When non-crystalline silicon zinc oxide (Zn/(Si+Zn) = 0.32) is calculated with r²SCAN+rVV10 (remark: a learned potential made the glass), the material density is 2.96 g/cm3. We ran r²SCAN+rVV10 on non-crystalline Sb–Te–Se (35 at.% Sb, 37 at.% Te and 28 at.% Se) (remark: a learned potential made the glass) and found that its material density is 5.610 g/cm3, its modulus of elasticity is 21.837 GPa, its average coordination number is 2.592, its avg. bond length is 2.786 Å and its formation energy per atom is -0.075 eV atom⁻¹. We ran r²SCAN+rVV10 on amorphous Zr43Ba29Ta23Al5 oxide (remark: a learned potential made the glass) and found that its material density is 5.808 g/cm3, its modulus of elasticity is 78.129 GPa, its average number of nearest neighbors per cation is 6.304, its avg. bond length is 2.301 Å and its formation energy per atom is -3.414 eV atom⁻¹. We ran r²SCAN+rVV10 on non-crystalline Ge–Si–Se (48 at.% Ge, 12 at.% Si and 40 at.% Se) (remark: a learned potential made the glass) and found that its material density is 4.576 g/cm3, its modulus of elasticity is 44.600 GPa, its average coordination number is 3.203, its avg. bond length is 2.445 Å and its formation energy per atom is -0.080 eV atom⁻¹. We ran r²SCAN+rVV10 on non-crystalline gallium bismuth tellurium oxide (Bi/(Ga+Bi+Te) = 0.36, Te/(Ga+Bi+Te) = 0.26) (remark: a learned potential made the glass) and found that its material density is 6.599 g/cm3, its modulus of elasticity is 55.165 GPa, its average number of nearest neighbors per cation is 4.731, its avg. bond length is 2.086 Å and its formation energy per atom is -1.508 eV atom⁻¹. We ran a learned potential on non-crystalline silicon aluminum tantalum oxide (Al/(Si+Al+Ta) = 0.21, Ta/(Si+Al+Ta) = 0.2) and found that its mass density ρm is 3.279 g/cm3, its number density is 65.499 atoms/nm³ and its coordination number averaged over all cations is 4.225. When non-crystalline silicon boron germanium strontium oxide (B/(Si+B+Ge+Sr) = 0.28, Ge/(Si+B+Ge+Sr) = 0.12, Sr/(Si+B+Ge+Sr) = 0.08) is calculated with r²SCAN+rVV10 (remark: a learned potential made the glass), the material density is 2.572 g/cm3, the modulus of elasticity is 51.214 GPa, the average number of nearest neighbors per cation is 3.949, the avg. bond length is 1.710 Å and the formation energy per atom is -2.729 eV atom⁻¹. We ran r²SCAN+rVV10 on amorphous Si94Ca6 oxynitride with 52% N (remark: a learned potential made the glass) and found that its material density is 2.83 g/cm3. When non-crystalline hafnium aluminum magnesium oxide (Al/(Hf+Al+Mg) = 0.23, Mg/(Hf+Al+Mg) = 0.1) is calculated with r²SCAN+rVV10 (remark: a learned potential made the glass), the material density is 7.957 g/cm3, the modulus of elasticity is 155.899 GPa, the average number of nearest neighbors per cation is 5.887, the avg. bond length is 2.053 Å and the formation energy per atom is -3.570 eV atom⁻¹. When non-crystalline titanium niobium tellurium oxide (Ti/(Ti+Nb+Te) = 0.19, Nb/(Ti+Nb+Te) = 0.11) is calculated with r²SCAN+rVV10 (remark: a learned potential made the glass), the material density is 5.197 g/cm3, the modulus of elasticity is 54.367 GPa, the average number of nearest neighbors per cation is 4.503, the avg. bond length is 1.954 Å and the formation energy per atom is -1.726 eV atom⁻¹. We ran r²SCAN+rVV10 on non-crystalline Si–Sb–Te–Se (10 at.% Si, 14 at.% Sb, 61 at.% Te and 15 at.% Se) (remark: a learned potential made the glass) and found that its material density is 5.25 g/cm3. We ran r²SCAN+rVV10 on non-crystalline zinc tin indium silicon oxide (Sn/(Zn+Sn+In+Si) = 0.28, In/(Zn+Sn+In+Si) = 0.24, Si/(Zn+Sn+In+Si) = 0.17) (remark: a learned potential made the glass) and found that its material density is 5.653 g/cm3, its modulus of elasticity is 105.998 GPa, its average number of nearest neighbors per cation is 4.991, its avg. bond length is 2.011 Å and its formation energy per atom is -1.956 eV atom⁻¹. We ran r²SCAN+rVV10 on non-crystalline tantalum hafnium titanium oxide (Hf/(Ta+Hf+Ti) = 0.11, Ti/(Ta+Hf+Ti) = 0.06) (remark: a learned potential made the glass) and found that its material density is 7.46 g/cm3. When non-crystalline Sn-Si-O (cation ratio Sn:Si = 79:21) is calculated with r²SCAN+rVV10 (remark: a learned potential made the glass), the material density is 5.685 g/cm3, the modulus of elasticity is 109.609 GPa, the average number of nearest neighbors per cation is 5.472, the avg. bond length is 2.001 Å and the formation energy per atom is -1.948 eV atom⁻¹. We ran r²SCAN+rVV10 on non-crystalline HfAlLaON (29.2 at.% Hf, 5 at.% Al, 4.2 at.% La, 40.7 at.% O and 21 at.% N) (remark: a learned potential made the glass) and found that its material density is 8.683 g/cm3, its modulus of elasticity is 141.162 GPa, its average number of nearest neighbors per cation is 5.849, its avg. bond length is 2.152 Å and its formation energy per atom is -2.942 eV atom⁻¹. We ran DFT-r2SCAN on amorphous W54Ta38Ir8 (remark: a learned potential made the glass; some cells are partly ordered) and found that its material density is 17.8 g/cm3.